Relaxed structures from a DFT study of an Al vacancy near the interface of Si3N4 on the polar faces of Al0.25Ga0.75N

They can include metastable forms and reference structures, such as a clean host or a free molecule. Learned potentials proposed many of the starting structures, and made any amorphous part.

A periodic cell (Al19Ga55H21N146Si50, charge +3), relaxed in r2SCAN:
291
Lattice="11.4786 0 0 -0.4415 11.4701 0 -0.3003 -0.2072 23.7841" pbc="T T T"
N 0.821 0.901 0.014
H 7.296 10.207 0
N 0.037 6.647 0.532
N 1.488 0.331 0.706
N 9.147 4.447 0.665
N 6.943 1.988 0.76
N 3.781 2.712 0.806
N 0.72 3.604 0.778
N 6.065 5.039 0.761
N 2.111 8.896 0.807
N 10.518 9.658 0.819
N 4.296 11.071 0.759
N 3.084 5.771 0.922
N 8.264 7.401 0.901
N 5.184 8.027 0.891
N 7.415 10.381 0.992
Ga 10.12 7.738 1.341
Ga 6.564 0.276 1.449
Ga 8.48 2.776 1.415
Ga 5.634 3.239 1.405
Ga 10.954 4.822 1.417
Ga 1.781 6.992 1.38
Ga 3.667 0.985 1.548
Ga 2.462 4.082 1.454
Ga 7.794 5.619 1.452
Al 4.717 6.25 1.465
Ga 3.879 9.317 1.505
Al 0.751 9.9 1.518
Ga 6.89 8.577 1.57
Al 9.114 10.539 1.596
N 8.753 2.512 3.283
N 5.631 3.3 3.348
N 10.944 4.823 3.319
N 10.086 7.826 3.288
N 0.847 10.07 3.321
N 6.503 0.192 3.373
N 3.458 0.924 3.385
N 0.37 1.684 3.353
N 2.545 4.042 3.393
N 7.803 5.536 3.361
N 4.797 6.311 3.371
N 1.716 7.105 3.362
N 3.877 9.305 3.415
N 9.182 10.873 3.351
N 6.913 8.592 3.459
Al 3.013 5.803 3.946
Ga 1.63 0.461 4
Ga 10.134 1.24 3.951
Ga 6.952 1.995 3.997
Ga 3.859 2.775 4.024
Ga 0.778 3.438 3.956
Ga 9.2 4.3 4
Al 6.062 5.045 3.992
Ga -0.043 6.569 4.014
Ga 8.309 7.325 4.009
Al 5.184 8.046 4.044
Al 2.135 8.827 4.032
Ga 10.543 9.597 4.03
Ga 7.382 10.401 4.063
Ga 4.328 11.105 4.08
N 1.697 0.423 5.939
N 10.065 1.207 5.906
N 6.963 1.939 5.926
N 3.876 2.729 5.937
N 0.76 3.528 5.928
N 9.234 4.286 5.92
N 6.089 5.024 5.862
N 2.98 5.824 5.854
N -0.045 6.542 5.947
N 8.321 7.346 5.923
N 5.171 8.111 5.905
N 2.15 8.833 5.909
N 10.533 9.628 5.929
N 7.393 10.432 5.968
N 4.354 11.112 5.998
Ga 8.748 2.48 6.545
Ga 2.539 4.033 6.549
Al 10.976 4.779 6.545
Ga 7.853 5.54 6.527
Ga 4.752 6.298 6.544
Al 1.707 7.072 6.518
Ga 6.954 8.613 6.549
Al 6.526 0.198 6.583
Ga 3.441 0.949 6.612
Ga 0.366 1.723 6.574
Ga 5.646 3.249 6.568
Ga 10.1 7.843 6.575
Al 3.879 9.344 6.559
Ga 0.832 10.123 6.614
Ga 9.195 10.907 6.58
N 10.983 4.776 8.431
N 7.815 5.541 8.445
N 1.717 7.079 8.394
N 3.913 9.315 8.431
N 6.521 0.201 8.463
N 0.408 1.682 8.54
N 8.744 2.488 8.471
N 5.618 3.271 8.506
N 2.602 3.989 8.497
N 4.816 6.301 8.487
N 10.098 7.892 8.496
N 6.936 8.606 8.47
N 9.203 10.898 8.513
N 3.415 0.989 8.553
N 0.842 10.174 8.561
Ga 9.192 4.3 9.047
Ga 8.308 7.342 9.045
Ga 10.08 1.223 9.131
Ga 6.969 1.987 9.119
Al 3.888 2.746 9.133
Al 6.098 5.02 9.071
Ga 3.011 5.796 9.11
Ga -0.045 6.584 9.053
Al 5.212 8.075 9.055
Ga 2.15 8.834 9.143
Ga 7.419 10.392 9.107
Ga 4.295 11.118 9.099
Al 1.708 0.444 9.203
Ga 0.831 3.5 9.152
Ga 10.549 9.676 9.22
N 8.344 7.371 10.944
N 5.21 8.078 10.931
N 3.897 2.756 11.025
N 9.189 4.306 10.961
N 6.126 4.991 10.954
N 2.963 5.826 11.048
N -0.017 6.629 10.967
N 4.252 11.037 11.027
N 1.686 0.451 11.132
N 10.064 1.287 11.067
N 7.031 1.969 11.077
N 0.813 3.484 11.144
N 2.182 8.786 11.094
N 7.428 10.398 11.053
N 10.556 9.744 11.225
Ga 10.961 4.853 11.537
Ga 6.463 0.152 11.593
Al 8.778 2.572 11.582
Ga 5.668 3.225 11.646
Ga 7.855 5.61 11.596
Ga 4.781 6.264 11.562
Ga 10.101 7.889 11.618
Ga 6.983 8.588 11.577
Al 3.928 9.254 11.628
Ga 3.481 0.963 11.732
Al 0.341 1.704 11.677
Al 1.672 7.053 11.69
Ga 2.596 4.049 11.797
Ga 9.125 11.016 11.765
Ga 0.946 10.1 11.868
H 3.814 1.151 13.319
H 0.188 1.544 13.259
N 6.082 -0.03 13.416
N 8.925 2.949 13.383
N 10.796 5.182 13.466
N 8.075 5.769 13.507
N 5.012 6.106 13.453
N 10.009 7.804 13.511
N 6.992 8.283 13.465
N 1.408 7.129 13.565
N 4.075 8.676 13.568
N 5.573 3.145 13.724
N 2.941 4.278 13.672
N 9.011 -0.008 13.787
N 1.626 9.813 13.789
H 6.545 3.393 13.947
H -0.013 4.52 13.877
Si 9.141 4.56 13.94
Si 8.407 7.408 14.006
Si 5.503 7.608 14.044
H 4.274 9.615 13.954
Si -0.201 6.819 14.118
Si 4.556 4.657 14.204
H 0.431 2.69 14.296
Si 2.406 8.322 14.311
H 9.317 10.968 14.326
Si 5.577 1.328 14.405
Si 8.811 1.716 14.541
Si 6.951 11.174 14.47
N 7.238 1.376 15.12
N 0.554 3.374 15.059
Si 2.18 3.895 15.138
Si 0.957 10.609 15.06
N 1.578 0.816 15.306
N 10.717 10.657 15.437
N 9.192 4.322 15.614
N 10.071 1.827 15.741
N 3.394 2.756 15.722
N 8.48 7.852 15.716
N 4.664 0.465 15.764
N 5.702 7.651 15.76
N 6.604 10.179 15.791
N 4.727 4.862 15.935
N -0.373 6.76 15.88
Si -0.063 0.837 15.981
Si 10.586 3.442 16.036
N 2.817 8.046 16.017
Si 3.051 1.187 16.121
H 9.028 5.124 16.206
N 1.958 5.23 16.293
Si 7.048 8.587 16.277
Si 9.826 7.587 16.733
Si 4.39 7.944 16.748
N 1.308 10.062 16.73
Si 4.585 3.369 16.819
Si 5.279 10.875 16.755
H 6.449 2.059 16.881
Si 0.508 5.742 17.017
Si 3.475 5.412 17.053
Si -0.355 10.224 17.059
Si 2.524 9.183 17.424
N 4.261 9.592 17.387
N 11.028 4.135 17.519
N 5.748 2.387 17.557
N -0.133 0.385 17.718
H 6.816 6.076 17.72
N 2.613 1.372 17.77
N 10.339 8.944 17.753
N 6.888 0.143 18.012
N 9.422 6.457 17.954
N 4.08 6.722 17.96
N 7.111 8.772 17.998
N 3.571 4.031 18.065
H 2.091 0.622 18.194
N 0.623 6.745 18.452
Si 7.949 6.041 18.655
Si 7.403 10.371 18.682
Si 2.724 2.762 18.751
Si 5.956 1.309 18.976
H 8.572 2.17 18.955
Si 10.04 3.945 18.953
Si 10.438 0.641 19.104
N 8.354 4.462 19.216
Si 10.586 6.538 19.231
N 2.13 8.861 19.176
N 9.024 10.684 19.305
N 9.506 2.167 19.371
Si 10.164 9.313 19.454
Si 6.533 8.157 19.559
Si 4.286 6.327 19.67
N 5.04 -0.032 19.809
N 1.366 3.091 19.794
Si 1.626 7.292 19.787
N 3.831 2.316 19.974
N 5.43 4.95 20.045
N 10.936 5.009 19.954
N 2.589 5.895 20.139
N 7.528 6.904 20.125
N 4.929 7.97 20.127
N 6.423 2.528 20.22
N 9.934 7.811 20.166
N 6.692 9.794 20.15
N 2.203 0.328 20.33
Si 7.072 4.133 20.29
N 0.012 9.918 20.428
Si 1.76 10.076 20.403
Si 1.164 4.699 20.454
Si 3.823 0.756 20.63
Si 4.898 3.397 20.597
Si 4.84 9.775 20.634
N 11.108 0.981 20.739
Si 1.208 1.64 20.796
H -0.357 10.72 20.944
Si 9.649 1.661 21.341
Si 8.728 7.45 21.322
N 0.726 7.392 21.428
H 0.176 8.25 21.382
N 3.193 9.901 21.521
Si 7.332 10.198 21.71
N 8.461 0.461 21.871
N 7.315 4.383 22.036
N 0.778 4.827 22.155
N 9.543 6.081 22.228
N 8.288 8.865 22.174
N 4.066 0.958 22.331
H 7.692 0.984 22.31
N 10.037 3.067 22.276
N 4.495 3.67 22.26
N 5.608 10.234 22.254
N 1.659 2.286 22.356
H 5.421 6.191 22.412
Si -0.145 6.248 22.489
Si 8.919 4.466 22.664
Si 5.729 4.797 22.783
Si 4.093 10.852 22.773
Si 3.419 2.437 22.856
Si 0.352 3.355 22.894
H 1.871 8.636 23.569
H 10.056 9.421 23.584
H 7.912 7.345 23.673
H 4.918 7.861 23.654

A periodic cell (Al19Ga55H21N146Si50, charge +2, net moment 1 μB), relaxed in r2SCAN:
291
Lattice="11.4786 0 0 -0.4415 11.4701 0 -0.3003 -0.2072 23.7841" pbc="T T T"
H 7.292 10.244 0.009
N 0.694 0.836 0.295
N 0.036 6.651 0.536
N 9.15 4.449 0.673
N 1.588 0.282 0.826
N 6.944 1.992 0.764
N 3.792 2.725 0.809
N 0.735 3.631 0.8
N 6.067 5.038 0.767
N 2.112 8.882 0.826
N 10.518 9.639 0.838
N 4.283 11.085 0.763
N 3.093 5.787 0.932
N 8.268 7.402 0.909
N 5.198 8.039 0.898
N 7.422 10.409 1.001
Ga 10.127 7.755 1.347
Ga 6.524 0.286 1.449
Ga 8.478 2.776 1.419
Ga 5.615 3.224 1.406
Ga 10.961 4.835 1.42
Ga 1.783 7.003 1.383
Ga 3.464 0.959 1.466
Ga 2.479 4.093 1.453
Ga 7.794 5.622 1.454
Al 4.726 6.261 1.467
Ga 3.878 9.328 1.501
Al 0.768 9.965 1.501
Ga 6.907 8.598 1.568
Al 9.138 10.59 1.576
N 8.748 2.52 3.292
N 10.94 4.83 3.327
N 10.083 7.826 3.299
N 0.842 10.065 3.334
N 9.182 10.883 3.347
N 6.498 0.199 3.377
N 3.44 0.929 3.358
N 0.36 1.695 3.393
N 5.629 3.305 3.353
N 2.547 4.049 3.399
N 7.801 5.541 3.366
N 4.8 6.318 3.376
N 1.715 7.104 3.372
N 3.874 9.311 3.417
N 6.914 8.601 3.461
Al 3.014 5.806 3.943
Ga 1.629 0.462 3.996
Ga 10.129 1.246 3.958
Ga 6.946 2 3.992
Ga 3.852 2.758 4.002
Ga 0.778 3.446 3.954
Ga 9.199 4.305 4
Al 6.059 5.047 3.99
Ga -0.044 6.575 4.016
Ga 8.308 7.331 4.006
Al 5.183 8.057 4.038
Al 2.128 8.832 4.027
Ga 10.545 9.604 4.021
Ga 7.383 10.412 4.052
Ga 4.307 11.127 4.054
N 1.693 0.426 5.946
N 10.056 1.211 5.919
N 6.959 1.945 5.928
N 3.872 2.731 5.93
N 0.759 3.538 5.937
N 9.231 4.291 5.926
N 6.087 5.029 5.865
N 2.981 5.83 5.858
N 8.317 7.35 5.926
N 5.17 8.117 5.905
N 2.148 8.836 5.911
N 10.527 9.633 5.93
N -0.048 6.547 5.955
N 7.389 10.438 5.965
N 4.348 11.119 5.988
Ga 8.742 2.486 6.544
Ga 2.541 4.036 6.541
Al 10.974 4.786 6.545
Ga 7.85 5.545 6.524
Ga 4.751 6.305 6.538
Al 1.706 7.077 6.514
Ga 6.952 8.62 6.542
Al 3.876 9.353 6.548
Al 6.519 0.202 6.572
Ga 3.437 0.953 6.604
Ga 0.363 1.729 6.563
Ga 5.639 3.252 6.559
Ga 10.097 7.849 6.57
Ga 0.828 10.127 6.607
Ga 9.19 10.91 6.577
N 10.98 4.782 8.435
N 7.813 5.546 8.447
N 1.715 7.083 8.395
N 3.911 9.32 8.427
N 6.518 0.205 8.459
N 0.406 1.687 8.54
N 8.74 2.494 8.475
N 5.614 3.276 8.505
N 2.601 3.994 8.496
N 4.815 6.306 8.487
N 10.095 7.896 8.497
N 6.934 8.611 8.469
N 9.2 10.901 8.515
N 3.413 0.994 8.552
N 0.839 10.177 8.561
Ga 9.188 4.305 9.045
Ga -0.047 6.589 9.049
Ga 8.305 7.347 9.041
Al 5.21 8.08 9.049
Ga 10.078 1.227 9.125
Ga 6.965 1.991 9.113
Al 3.885 2.75 9.127
Ga 0.83 3.503 9.144
Al 6.095 5.024 9.066
Ga 3.009 5.8 9.105
Ga 2.148 8.839 9.137
Ga 7.415 10.397 9.102
Ga 4.293 11.123 9.093
Al 1.705 0.448 9.196
Ga 10.546 9.68 9.216
N 8.342 7.374 10.943
N 5.208 8.082 10.929
N 3.895 2.759 11.023
N 9.187 4.31 10.961
N 6.124 4.995 10.953
N 2.962 5.831 11.047
N -0.019 6.633 10.967
N 4.25 11.041 11.025
N 1.684 0.454 11.128
N 10.062 1.29 11.065
N 7.028 1.972 11.075
N 0.812 3.488 11.142
N 2.18 8.79 11.093
N 7.425 10.402 11.053
N 10.554 9.747 11.225
Ga 10.96 4.857 11.533
Ga 6.46 0.156 11.591
Al 8.776 2.575 11.579
Ga 5.665 3.228 11.642
Ga 7.853 5.614 11.594
Ga 4.779 6.268 11.559
Ga 10.099 7.892 11.616
Ga 6.981 8.591 11.575
Al 3.926 9.259 11.625
Ga 3.479 0.966 11.728
Al 0.34 1.708 11.671
Al 1.67 7.057 11.687
Ga 2.594 4.052 11.793
Ga 9.124 11.019 11.76
Ga 0.945 10.104 11.866
H 3.806 1.15 13.315
H 0.19 1.546 13.254
N 6.082 -0.025 13.416
N 8.925 2.95 13.381
N 10.795 5.185 13.464
N 8.075 5.771 13.507
N 5.011 6.109 13.451
N 10.008 7.805 13.511
N 6.992 8.285 13.463
N 1.406 7.132 13.564
N 4.074 8.678 13.567
N 5.571 3.147 13.723
N 2.94 4.281 13.67
N 9.011 -0.006 13.787
N 1.624 9.815 13.791
H 6.543 3.395 13.945
H -0.014 4.521 13.875
Si 9.141 4.562 13.938
Si 8.406 7.41 14.007
Si 5.502 7.611 14.044
H 4.273 9.617 13.953
Si -0.202 6.821 14.12
Si 4.554 4.659 14.203
H 0.432 2.689 14.295
Si 2.405 8.324 14.312
H 9.318 10.97 14.325
Si 5.579 1.331 14.409
Si 8.813 1.717 14.54
Si 6.951 11.176 14.47
N 7.24 1.379 15.119
N 0.553 3.376 15.055
Si 2.179 3.897 15.137
Si 0.955 10.608 15.064
N 1.576 0.816 15.307
N 10.716 10.656 15.441
N 9.192 4.322 15.612
N 10.074 1.828 15.739
N 3.393 2.756 15.717
N 8.48 7.854 15.717
N 4.665 0.466 15.764
N 5.702 7.654 15.759
N 6.603 10.181 15.79
N 4.723 4.863 15.933
N -0.374 6.761 15.88
Si -0.064 0.835 15.989
Si 10.587 3.443 16.036
N 2.817 8.045 16.016
Si 3.05 1.188 16.122
H 9.03 5.123 16.206
N 1.955 5.233 16.289
Si 7.049 8.59 16.28
Si 9.826 7.588 16.738
Si 4.389 7.944 16.748
N 1.308 10.059 16.731
Si 4.58 3.37 16.82
Si 5.281 10.877 16.76
H 6.452 2.066 16.887
Si 0.506 5.741 17.021
Si 3.472 5.413 17.053
Si -0.355 10.224 17.065
Si 2.523 9.181 17.431
N 4.26 9.592 17.383
N 11.029 4.137 17.517
N 5.745 2.389 17.556
N -0.133 0.384 17.722
H 6.823 6.074 17.717
N 2.611 1.372 17.767
N 10.338 8.944 17.756
N 6.887 0.146 18.012
N 9.425 6.456 17.956
N 4.08 6.722 17.959
N 7.111 8.776 17.998
N 3.563 4.031 18.059
H 2.103 0.619 18.201
N 0.625 6.745 18.451
Si 7.952 6.037 18.657
Si 7.404 10.376 18.688
Si 2.723 2.76 18.755
Si 5.947 1.312 18.982
H 8.582 2.166 18.951
Si 10.045 3.938 18.958
Si 10.446 0.645 19.116
N 8.358 4.46 19.216
Si 10.59 6.535 19.236
N 2.131 8.86 19.179
N 9.028 10.686 19.306
N 9.517 2.168 19.364
Si 10.165 9.313 19.46
Si 6.536 8.158 19.563
Si 4.29 6.324 19.673
N 5.04 -0.038 19.806
N 1.369 3.086 19.792
Si 1.627 7.288 19.794
N 3.853 2.31 19.953
N 5.436 4.946 20.035
N 10.942 5.005 19.953
N 2.594 5.893 20.139
N 7.53 6.902 20.122
N 4.932 7.968 20.125
N 6.431 2.526 20.221
N 9.934 7.809 20.167
N 6.695 9.793 20.153
N 2.21 0.331 20.331
Si 7.079 4.128 20.296
N 0.017 9.918 20.428
Si 1.766 10.079 20.41
Si 1.166 4.687 20.467
Si 3.831 0.757 20.636
Si 4.903 3.397 20.601
Si 4.839 9.776 20.642
N 11.115 0.979 20.747
Si 1.22 1.642 20.822
H -0.352 10.716 20.954
Si 8.73 7.442 21.327
Si 9.662 1.648 21.372
N 0.726 7.382 21.426
H 0.18 8.243 21.386
N 3.196 9.902 21.523
Si 7.33 10.191 21.718
N 8.462 0.452 21.876
N 7.32 4.38 22.038
N 0.774 4.817 22.162
N 9.546 6.074 22.227
N 8.282 8.854 22.172
N 4.092 0.968 22.326
H 7.697 0.976 22.318
N 10.042 3.059 22.292
N 4.497 3.674 22.256
N 5.607 10.231 22.255
N 1.683 2.291 22.358
H 5.433 6.185 22.412
Si -0.142 6.24 22.501
Si 8.925 4.458 22.672
Si 5.732 4.791 22.792
Si 4.094 10.858 22.787
Si 3.414 2.437 22.864
Si 0.382 3.334 22.922
H 1.872 8.636 23.588
H 10.077 9.428 23.602
H 7.918 7.344 23.681
H 4.929 7.872 23.661

A periodic cell (Al19Ga55H21N146Si50, charge +2, net moment 1 μB), relaxed in r2SCAN:
291
Lattice="11.4786 0 0 -0.4415 11.4701 0 -0.3003 -0.2072 23.7841" pbc="T T T"
H 7.307 10.222 0.011
N 0.035 6.649 0.538
N 1.77 0.132 0.667
N 9.149 4.447 0.67
N 6.947 1.985 0.764
N 3.796 2.721 0.81
N 0.725 3.606 0.792
N 6.069 5.034 0.768
N 4.301 11.075 0.763
N 3.088 5.767 0.937
N 8.269 7.401 0.912
N 5.191 8.025 0.9
N 2.108 8.858 0.853
N 10.518 9.655 0.854
N 7.417 10.393 1.004
Ga 10.128 7.752 1.349
Ga 6.529 0.276 1.448
Ga 8.478 2.774 1.417
Ga 5.619 3.22 1.405
Ga 10.961 4.824 1.415
Ga 1.784 6.987 1.39
Ga 3.485 0.954 1.467
Ga 2.471 4.073 1.452
Ga 7.796 5.618 1.455
Al 4.721 6.248 1.469
Ga 3.877 9.321 1.504
Al 0.767 9.956 1.527
Ga 6.896 8.585 1.571
Al 9.12 10.555 1.605
N 8.751 2.511 3.289
N 10.941 4.819 3.323
N 10.083 7.819 3.301
N 6.499 0.19 3.378
N 3.443 0.92 3.356
N 0.362 1.674 3.368
N 5.63 3.297 3.353
N 2.545 4.034 3.398
N 7.801 5.533 3.367
N 4.798 6.308 3.378
N 1.715 7.092 3.379
N 3.875 9.302 3.421
N 0.842 10.055 3.353
N 9.176 10.869 3.366
N 6.912 8.59 3.464
Ga 0.777 3.43 3.946
Al 3.013 5.793 3.944
Ga 1.633 0.451 3.994
Ga 10.13 1.234 3.954
Ga 6.948 1.991 3.991
Ga 3.854 2.747 4.002
Ga 9.2 4.297 3.999
Al 6.06 5.039 3.991
Ga -0.044 6.564 4.017
Ga 8.308 7.323 4.009
Al 5.181 8.047 4.042
Al 2.131 8.82 4.033
Ga 10.545 9.592 4.034
Ga 7.375 10.402 4.062
Ga 4.308 11.119 4.056
N 1.693 0.42 5.944
N 10.058 1.204 5.916
N 6.96 1.937 5.928
N 3.873 2.723 5.93
N 0.757 3.525 5.93
N 9.232 4.284 5.924
N 6.087 5.022 5.865
N 2.98 5.819 5.859
N 8.317 7.343 5.928
N 5.17 8.108 5.908
N 2.149 8.827 5.916
N 10.527 9.625 5.939
N -0.048 6.538 5.955
N 7.388 10.43 5.972
N 4.348 11.112 5.99
Ga 8.743 2.478 6.543
Ga 2.539 4.026 6.539
Al 10.975 4.776 6.543
Ga 7.85 5.537 6.524
Ga 4.75 6.296 6.54
Al 1.706 7.068 6.516
Ga 6.951 8.612 6.546
Al 6.518 0.196 6.575
Ga 3.438 0.946 6.604
Ga 0.364 1.719 6.566
Ga 5.64 3.245 6.559
Ga 10.097 7.84 6.574
Al 3.877 9.345 6.551
Ga 0.83 10.12 6.609
Ga 9.19 10.904 6.579
N 10.981 4.775 8.433
N 7.813 5.54 8.447
N 1.715 7.077 8.395
N 3.912 9.315 8.429
N 6.518 0.201 8.461
N 0.406 1.681 8.541
N 8.741 2.489 8.474
N 5.614 3.271 8.504
N 2.6 3.987 8.494
N 4.815 6.3 8.488
N 10.095 7.89 8.499
N 6.934 8.605 8.472
N 9.2 10.897 8.516
N 3.413 0.988 8.553
N 0.839 10.172 8.562
Ga 9.189 4.3 9.044
Ga -0.046 6.582 9.05
Ga 8.305 7.342 9.042
Ga 10.078 1.222 9.127
Ga 6.965 1.986 9.113
Al 3.885 2.745 9.128
Ga 0.83 3.498 9.146
Al 6.095 5.019 9.067
Ga 3.009 5.794 9.105
Al 5.21 8.074 9.05
Ga 2.148 8.833 9.137
Ga 7.415 10.392 9.103
Ga 4.293 11.118 9.095
Al 1.706 0.443 9.197
Ga 10.547 9.675 9.216
N 8.342 7.372 10.943
N 5.208 8.079 10.929
N 3.895 2.756 11.023
N 9.187 4.308 10.961
N 6.124 4.992 10.953
N 2.962 5.828 11.046
N -0.018 6.63 10.967
N 4.25 11.038 11.026
N 1.683 0.451 11.129
N 10.062 1.288 11.066
N 7.029 1.97 11.075
N 0.812 3.486 11.143
N 2.18 8.787 11.092
N 7.425 10.4 11.053
N 10.554 9.744 11.225
Ga 10.961 4.854 11.534
Ga 6.46 0.154 11.591
Al 8.776 2.574 11.579
Ga 5.665 3.225 11.642
Ga 7.853 5.611 11.594
Ga 4.779 6.266 11.559
Ga 10.1 7.889 11.615
Ga 6.981 8.589 11.574
Al 3.926 9.256 11.625
Ga 3.478 0.963 11.73
Al 0.34 1.705 11.673
Al 1.671 7.054 11.688
Ga 2.595 4.05 11.794
Ga 9.123 11.017 11.761
Ga 0.945 10.101 11.866
H 3.8 1.149 13.315
H 0.191 1.546 13.256
N 6.083 -0.02 13.416
N 8.925 2.953 13.381
N 10.796 5.186 13.465
N 8.075 5.772 13.507
N 5.012 6.111 13.45
N 10.008 7.806 13.509
N 6.992 8.287 13.462
N 1.407 7.133 13.564
N 4.075 8.68 13.566
N 5.572 3.149 13.724
N 2.941 4.284 13.67
N 9.013 -0.003 13.786
N 1.625 9.816 13.788
H 6.544 3.398 13.944
H -0.013 4.524 13.876
Si 9.141 4.564 13.938
Si 8.407 7.412 14.007
Si 5.503 7.613 14.043
H 4.273 9.619 13.952
Si -0.201 6.823 14.119
Si 4.554 4.662 14.203
H 0.434 2.694 14.296
Si 2.405 8.327 14.312
H 9.32 10.973 14.325
Si 5.583 1.335 14.411
Si 8.815 1.72 14.54
Si 6.952 11.18 14.47
N 7.242 1.383 15.12
N 0.555 3.381 15.056
Si 2.181 3.903 15.138
Si 0.958 10.614 15.06
N 1.581 0.821 15.302
N 10.719 10.662 15.436
N 9.192 4.326 15.612
N 10.076 1.833 15.736
N 3.395 2.763 15.718
N 8.481 7.859 15.716
N 4.667 0.473 15.764
N 5.703 7.659 15.758
N 6.604 10.185 15.789
N 4.725 4.869 15.932
N -0.373 6.766 15.879
Si -0.06 0.842 15.983
Si 10.588 3.448 16.036
N 2.818 8.051 16.015
Si 3.051 1.194 16.122
H 9.029 5.127 16.205
N 1.957 5.239 16.29
Si 7.05 8.595 16.279
Si 9.828 7.595 16.736
Si 4.39 7.951 16.747
N 1.31 10.066 16.728
Si 4.583 3.377 16.82
Si 5.282 10.883 16.76
H 6.454 2.073 16.885
Si 0.507 5.747 17.021
Si 3.473 5.42 17.053
Si -0.353 10.232 17.061
Si 2.524 9.188 17.431
N 4.26 9.599 17.382
N 11.029 4.145 17.515
N 5.748 2.398 17.555
N -0.13 0.392 17.715
H 6.823 6.083 17.715
N 2.613 1.381 17.766
N 10.34 8.952 17.753
N 6.887 0.154 18.01
N 9.425 6.464 17.954
N 4.081 6.729 17.958
N 7.113 8.783 17.996
N 3.567 4.038 18.059
H 2.108 0.627 18.203
N 0.625 6.754 18.451
Si 7.952 6.047 18.656
Si 7.406 10.384 18.684
Si 2.726 2.769 18.755
H 8.578 2.176 18.939
Si 5.948 1.32 18.981
Si 10.044 3.948 18.956
Si 10.449 0.655 19.108
N 8.358 4.47 19.215
Si 10.59 6.546 19.235
N 2.131 8.871 19.179
N 9.029 10.696 19.299
N 9.512 2.177 19.354
Si 10.167 9.324 19.456
Si 6.537 8.167 19.562
Si 4.291 6.334 19.672
N 5.043 -0.029 19.804
N 1.372 3.098 19.789
Si 1.627 7.3 19.795
N 3.856 2.317 19.954
N 5.436 4.955 20.036
N 10.941 5.014 19.951
N 2.594 5.905 20.14
N 7.53 6.91 20.122
N 4.933 7.978 20.123
N 6.698 9.802 20.149
N 6.433 2.535 20.22
N 9.933 7.82 20.165
N 2.213 0.343 20.328
Si 7.079 4.138 20.293
N 0.017 9.931 20.42
Si 1.765 10.092 20.411
Si 1.168 4.698 20.464
Si 3.833 0.764 20.637
Si 4.905 3.405 20.601
Si 4.841 9.785 20.639
N 11.116 0.999 20.731
Si 1.222 1.652 20.82
H -0.354 10.71 20.971
Si 8.73 7.453 21.326
Si 9.662 1.662 21.354
N 0.723 7.398 21.427
H 0.182 8.261 21.386
N 3.198 9.912 21.521
Si 7.331 10.201 21.715
N 8.468 0.462 21.872
N 7.321 4.388 22.037
N 0.773 4.836 22.159
N 9.544 6.085 22.227
N 8.28 8.863 22.173
N 4.092 0.973 22.328
H 7.704 0.986 22.317
N 1.689 2.325 22.349
N 10.042 3.07 22.28
N 4.501 3.68 22.256
N 5.611 10.24 22.25
H 5.434 6.19 22.417
Si -0.145 6.254 22.499
Si 8.926 4.465 22.669
Si 5.735 4.795 22.793
Si 4.1 10.863 22.786
Si 3.417 2.445 22.863
Si 0.385 3.354 22.912
N 1.007 -0.02 23.366
H 1.855 8.634 23.614
H 10.097 9.453 23.616
H 7.919 7.344 23.684
H 4.923 7.859 23.663
